Simulation summary

Ga₁₁Si₁₁.₅As₂₄Se₅₃.₅ glass (at.%)
functional: HSE06
remark: a learned potential made the glass
theoretical gap without tail states: 2.36 eV